Calculated properties

Task: estimate the r²SCAN result for Co3RuIr4 [P4/mmm].
Answer: L* (CIELAB colour) 89, color coordinate a* 0.00, colour coordinate b* 1 and C* 1

Task: estimate the r2SCAN shifted to the HSE06 gap result for Ra3In2O5Br2 [I4/mmm].
Answer: calculated blueshift of the absorption onset from the bandgap 0.65 eV, threshold energy for direct absorption of 10 per micrometer 4.45 eV, α at 589 nm (direct transitions only) 0.00 per μm and ideal PCE at 0.5 μm absorber thickness (direct transitions only) 3.2 %

Q: What does r²SCAN give for Na2HP3O9 [P-1]?
A: The C11 is 123 GPa, the C12 is 19.0 GPa, the C13 is 12.5 GPa, the C22 is 56.7 GPa, the C23 is 11.1 GPa and the C33 is 52.4 GPa.

Q: What does r²SCAN give for InRhLi₄ [#11]?
A: The mean Li Bader volume is 3.7 Å^3, the mean Rh Bader volume is 39.0 Å^3 and the mean In Bader volume is 38.8 Å^3.

Q: What does r²SCAN give for InPt₂SrSb [#11]?
A: The hyperbolic spectral bandwidth Δ(ħω) is 0.00 eV and the average interband ε₂ between 800 and 2500 nm is 28.

Q: What does r²SCAN give for MnPd2Te3 [C2/m]?
A: The mean Bader charge on manganese atoms is 0.92 e, the mean Bader charge on palladium atoms is -0.23 e and the mean Bader charge on tellurium atoms is -0.15 e.

Task: estimate the r²SCAN result for ZnCoY₃ [#2].
Answer: net spin moment 0.0 μ_B/atom

Task: estimate the r2SCAN+rVV10 result for GaBa₄As₄ [#137].
Answer: unscreened plasma energy of the conduction electrons 1.77 eV, energy of the lowest-lying plasmon 10.29 eV, solar absorptance of an opaque sample 73 %, luminous transmittance T_lum for a 10 nm thin film 55 %, hyperbolic spectral bandwidth Δ(ħω) 0.00 eV and average interband ε₂ between 800 and 2500 nm 4.0